Task: estimate the r2SCAN result for Sr₃WO₆ (space group P2₁/c) (temperature: 300).
Answer: κL,c(300 K) from DFT (r2SCAN) + phonon BTE 1.47 W/mK

Q: What does r2SCAN give for MgAlAsSe (space group R3m) (temperature: 300, grain: 20)?
A: The κL,c(300 K) from DFT (r2SCAN) + phonon BTE is 22.67 W/mK.